[rev-vdW-DF2//r2SCAN+rVV10] clean (110) surface of tungsten, tetrakis(dimethylamido)hafnium adsorbed on a full inhibitor layer of tris(dimethylamino)(methyl)silane (bound by SiMe(NMe2)3 → SiC5H15N2* + C2H6N*; 1.3 per nm²), 1.48 nm² cell (remark: not checked against measurements; the inhibitors move aside, over an unknown barrier): molecular adsorption energy (negative if bound) = -0.80 eV
[optB88-vdW//r2SCAN+rVV10] hydroxylated (-111) surface of monoclinic ZrO2, with 4.5 bridging OH groups per nm², tetrakis(dimethylamido)zirconium adsorbed on a full inhibitor layer of aniline (bound by aniline + OH* → C6H6N* + H2O; 2.3 per nm²), 1.33 nm² cell (remark: not checked against measurements): molecular adsorption energy (negative if bound) = -1.24 eV